With r²SCAN, we obtain for trigonal SrTe2O7 (P3_1) a ΔE_f of -1.48 eV atom⁻¹.